We ran DD-PBE0 on HSE06 geometries on the As-S pair (As_Si–S_Si) in Si (silicon) (charge 0, spin 1/2, about Cs symmetry, nucleus: S with 3 Si at 2.28 to 2.31 Å, part of the defect, 2.3 Å from the atom with the most spin) (remark: the cell is far too small for this state) and found that its ³³S NQCC is 29.4 MHz and its spin density integrated over the atom's Voronoi cell is 0.029 electrons. When S on O's site next to Zr on Si's site in α-quartz SiO2 (space group P3221) (charge +3, spin 1/2, about C1 symmetry, nucleus: S with 1 O at 1.58 Å and 1 Si at 2.34 Å, part of the defect and with the most spin) is calculated with HSE06 (remark: the sign means little, as η is near 1), the ³³S NQCC is 37.2 MHz and the η is 0.99.